crystal	symmetry	system	method	remark	surface energy [J/m2]	experiment
rock-salt TiC	Fm-3m	(001) surface, 6.4 Å film	PBE	-	1.74	TiC (Fm-3m): mean surface energy 1.19 J/m² (polycrystal)
Zr2CN	P4/mmm	(110) surface, 7.0 Å film	PBE	-	1.44	-
orthorhombic NiSi(010) surface	Pnma	6.8 Å thick	CHGNet 0.3.0 (machine-learned potential)	-	1.33	-
HfPtSi	Pnma	(010) surface, 3.9 Å film	PBE	doubtful: it includes the strain energy of another functional's geometry	2.12	-
tetragonal strontium tin phosphide (SrSnP)	P4/nmm	(100)-oriented surface, 10.8 Å thick	PBEsol	-	0.75	-
hexagonal ZnTe(11-20) surface	P63mc	8.6 Å thick	r2SCAN	doubtful: it includes the strain energy of another functional's geometry	0.27	ZnTe (F-43m): surface energy 0.56 J/m² ((110) face, fracture energy, fracture experiments)
trigonal tantalum niobium carbide (TaNb2C3)	P-3m1	(10-10)-oriented surface, 8.2 Å thick	r2SCAN+rVV10	doubtful: it includes the strain energy of another functional's geometry	3.58	-
β-SnTe(001) surface	-	9.4 Å thick	LDA (VWN)	doubtful: it includes the strain energy of another functional's geometry	0.34	-
BaIr2P2	I4/mmm	(101) surface, 3.8 Å film	PBEsol	-	1.29	-
rhombohedral ordered HgSe0.5Te0.5(11-20) surface	R3m	9.1 Å thick	PET-MAD-S 1.6+D3(BJ) (machine-learned potential)	-	0.28	-
TiO2(B)	C2/m	(100)-oriented surface, 11.6 Å thick	revPBE	doubtful: it includes the strain energy of another functional's geometry	0.53	TiO2 (rutile, P42/mnm): mean surface energy 2.2 J/m² (surface enthalpy)
monoclinic intermetallic WMo2Ni2(100) surface	C2/m	4.0 Å thick	PET-OMat-S (machine-learned potential)	-	2.57	-
cubic ordered In0.5Ga0.5(110) surface	Pm-3m	12.5 Å thick	LDA	doubtful: it includes the strain energy of another functional's geometry	0.56	-
trigonal ordered Cd0.5Zn0.5S0.5Se0.5(11-20) surface	P3m1	6.2 Å thick	MACE-MPA-0 (machine-learned potential)	-	0.31	-
ZrMoCN	P3m1	(11-20) surface, 4.5 Å film	LDA	-	3.04	-
HfSiO4	Cmmm	(010) surface, 13.0 Å film	PBEsol	-	1.32	-
HfTaNbC3	Imm2	(010) surface, 11.2 Å film	PBEsol	-	1.86	-
hexagonal intermetallic BaCu(10-10) surface	P63/mmc	11.7 Å thick	LDA	doubtful: it includes the strain energy of another functional's geometry	0.90	-
rhombohedral aluminum oxide (Al2O3)	R3m	(11-20)-oriented surface, 4.5 Å thick	PET-MAD-S 1.6 (machine-learned potential)	-	1.70	Al2O3 (phase not stated): mean surface energy 0.905 J/m² (polycrystal)
HfZr3	P-6m2	(11-20) surface, 4.8 Å film	SevenNet-0 (machine-learned potential)	-	1.50	-
orthorhombic platinum nickel silicide (PtNiSi2)	Pmn21	(100)-oriented surface, 3.5 Å thick	PBEsol	-	1.67	-
orthorhombic PtPdGeSi(100) surface	Pmn21	3.6 Å thick	optB88-vdW	doubtful: it includes the strain energy of another functional's geometry	1.11	-
CaCo2P2	I4/mmm	(100) surface, 3.9 Å film	PBE	-	1.32	-
wurtzite GaAs(11-20) surface	-	8.0 Å thick	r2SCAN	doubtful: it includes the strain energy of another functional's geometry	0.62	GaAs (zinc-blende, F-43m): surface energy 0.86 J/m² ((110) face)
orthorhombic ordered Hf0.5Ti0.5Ge(010) surface	Amm2	3.8 Å thick	PBE	-	1.66	-
Cu2Sb-type MnAlGe(100) surface	P4/nmm	7.7 Å thick	rVV10	doubtful: it includes the strain energy of another functional's geometry	1.49	-
orthorhombic zirconium oxide (ZrO2)	Pca21	(100)-oriented surface, 10.5 Å thick	PBE	doubtful: it includes the strain energy of another functional's geometry	1.12	ZrO2 (monoclinic, P21/c): mean surface energy 3.4 J/m² (surface enthalpy, anhydrous surface, averaged over facets, calorimetry on nanoparticles)
NiGe	Pmmn	(010) surface, 5.0 Å film	PBE	-	1.09	-
tetragonal intermetallic V2Al5(100) surface	P4/mbm	13.4 Å thick	PET-OMat-S (machine-learned potential)	-	1.89	-
WMo	Cmmm	(010) surface, 18.0 Å film	PBE	-	3.05	-
orthorhombic zirconium titanium carbide (Zr2TiC3)	Immm	(001)-oriented surface, 14.6 Å thick	PBE	-	3.14	-
cubic intermetallic LiAg2Ga(110) surface	Fm-3m	6.8 Å thick	PBEsol	doubtful: it includes the strain energy of another functional's geometry	0.97	-